Computed values

A Br dopant on an O site (Br$_{O}$) in ZnInGaO$_{4}$ (No. 160) (ordered arrangement assumed, charge q = +1, O-site local environment: 1 × Ga, 3 × Zn) was studied in r²SCAN, where its on-site force constant of Br (softest direction) equals 8.8 eV/Å², its on-site force constant of Br (intermediate direction) equals 9.4 eV/Å² and its on-site force constant of Br (stiffest direction) equals 9.4 eV/Å².